Calculated properties

With TASK on r2SCAN geometries, we obtain for F-43m BP with [Ge_P] = 1.3×10²¹ cm⁻³ (3.12% of P sites) (periodic neutral impurities, r2SCAN lattice of the undoped host, spin-orbit coupling neglected) (remark: not checked against measurements) a number of free holes per dopant of 1.